Simulation summary

1. NiPtFe2(110) [Pmmm], 4.2 Å film: EAM (force field) γ_surf 2.13 J/m^2